Computed values

1. wurtzite AlN in P63mc, B on Al's site next to C on N's site, charge 0, spin 1/2, about C1 symmetry, nucleus: N with 1 B at 1.66 Å and 3 Al at 1.91 to 1.92 Å, 2.66 Å from the atom with the most spin: DFT-HSE06 principal ¹⁴N hyperfine value (smallest in size) 5.65 MHz, principal ¹⁴N hyperfine value (middle in size) 5.73 MHz, principal ¹⁴N hyperfine value (largest in size) 11.9 MHz, core-polarization part of the isotropic ¹⁴N hyperfine coupling -1.85 MHz